| Crystal | Symmetry | Theory | Result |
|---|---|---|---|
| Sn<sub>4</sub>InBa | #71 | DFT-r2SCAN | DOS at the Fermi level (SOC included) 0.35 per eV per atom |
| LaHgTc2O8 | P-3m1 | r2SCAN+rVV10 | DOS at the Fermi level (SOC included) 0.41 per eV per atom |
| MnNb<sub>2</sub>Ta<sub>5</sub> | #55 | DFT-r2SCAN | DOS at the Fermi level (SOC included) 1.06 per eV per atom; cohesive energy E<sub>c</sub> including the spin-orbit interaction 6.66 eV per atom |
| Ir<sub>4</sub>ZrSr<sub>2</sub>Ge<sub>3</sub> | #115 | DFT-r2SCAN | DOS at the Fermi level (SOC included) 0.48 per eV per atom |
| Bi<sub>4</sub>Au<sub>2</sub>Pd<sub>9</sub> | #164 | DFT-r2SCAN | DOS at the Fermi level (SOC included) 0.32 per eV per atom |
| Bi<sub>2</sub>AgSbTe<sub>4</sub> | #10 | r2SCAN+rVV10 | DOS at the Fermi level (SOC included) 0.30 per eV per atom |
| Ir<sub>2</sub>RuSc<sub>3</sub> | #164 | DFT-r2SCAN | DOS at the Fermi level (SOC included) 0.39 per eV per atom; cohesive energy E<sub>c</sub> including the spin-orbit interaction 6.12 eV per atom |
| LaCaBa<sub>2</sub>Te<sub>4</sub> | #10 | r2SCAN+rVV10 | DOS at the Fermi level (SOC included) 0.30 per eV per atom |
| Zr6AgBi | Fmmm | DFT-r2SCAN | DOS at the Fermi level (SOC included) 0.97 per eV per atom |
| HfNb2Mo | P4/mmm | DFT-r2SCAN | DOS at the Fermi level (SOC included) 1.20 per eV per atom |
| Mg3TiPt4 | Pmma | DFT-r2SCAN | DOS at the Fermi level (SOC included) 0.36 per eV per atom; cohesive energy E<sub>c</sub> including the spin-orbit interaction 4.70 eV per atom |
| Sn<sub>3</sub>W<sub>2</sub>Sc<sub>4</sub>C<sub>3</sub> | #15 | DFT-r2SCAN | DOS at the Fermi level (SOC included) 0.23 per eV per atom |
| Sn<sub>2</sub>AlHf<sub>5</sub> | #140 | DFT-r2SCAN | DOS at the Fermi level (SOC included) 0.82 per eV per atom |
| Sc<sub>3</sub>P<sub>2</sub>Te | #164 | DFT-r2SCAN | DOS at the Fermi level (SOC included) 0.25 per eV per atom |
| Sn<sub>2</sub>Ni<sub>2</sub>Ce | #129 | DFT-r2SCAN | DOS at the Fermi level (SOC included) 0.66 per eV per atom |
| ZnCoFeTa | #216 | DFT-r2SCAN | DOS at the Fermi level (SOC included) 0.42 per eV per atom; cohesive energy E<sub>c</sub> including the spin-orbit interaction 4.64 eV per atom |